| crystal | space group | case | functional | remark | result |
|---|---|---|---|---|---|
| zinc-blende BAs | - | H–As complex (Hᵢ–As_{B}), charge -1, atom: As with 1 H at 1.58 Å and 4 As at 2.39 to 2.59 Å, part of the defect | HSE06 ΔSCF on r²SCAN geometries | such values missed their lab check; one k-point can split like atoms by about 0.3 eV | ΔEB(As 3d) relative to the perfect crystal -1.14 eV |
| Al₂O₃ on arsenic-terminated (001) GaAs | - | As atom (bonded to 2 Ga at 2.43 to 2.48 Å and 1 Al at 2.65 Å; 0.0 Å from the defect's centre; 0.5 Å into the GaAs from the interface) at an As dangling bond (backed by two Ga) (charge -1; 0.5 Å into the GaAs from the interface) in a stack | HSE06 ΔSCF | atoms' shifts narrowly missed their lab check; one small model of the interface | As 3d core-level shift (CLS) referenced to the same atom in the defect-free cell -1.22 eV |
| 4H-SiC | #186 | C–As complex (C_{Si}–As_{Si}), 4H polytype, charge +1, on the Si site with 4 C at 1.88 to 1.89 Å, atom: As with 4 C at 1.92 to 1.98 Å, part of the defect | HSE06 ΔSCF on r²SCAN geometries | such values missed their lab check | As 3d core-level shift with respect to As_Si in the +1 charge state -0.04 eV |
| wurtzite GaN | P63mc | As on N's site next to B on Ga's site, charge +2, atom: As with 1 N at 2.10 Å, 1 B at 2.16 Å and 3 Ga at 2.30 to 2.49 Å, part of the defect | HSE06 ΔSCF on r²SCAN geometries | such values missed their lab check | As 3d core-level shift with respect to As_Ga in the +2 charge state -2.95 eV |